Within DFT-r2SCAN, monoclinic Nb₃TeS (space group P2₁/m, monoclinic) is found to have an ε1 at 633 nm of 8.8 and an ε2 at 633 nm of 20.
Within DFT-r2SCAN, hexagonal Ti₅Sn₃ (space group P6₃/mcm, hexagonal) is found to have a reflectivity at 450 nm of 40 %, a reflectivity at 550 nm of 50 %, a reflectivity at 633 nm of 54 % and a reflectivity at 650 nm of 55 %.
Within DFT-r2SCAN, tetragonal MgRhAuIn (space group P4mm, tetragonal) is found to have a second-order elastic constant C11 of 148 GPa, a second-order elastic constant C12 of 104 GPa, a second-order elastic constant C13 of 113 GPa, a second-order elastic constant C33 of 124 GPa, a second-order elastic constant C44 of 57.3 GPa and a second-order elastic constant C66 of 67.0 GPa.
Within DFT-r2SCAN, tetragonal La₅Y (space group P4/mmm, tetragonal) is found to have a mean atomic volume of 38 Å³/atom.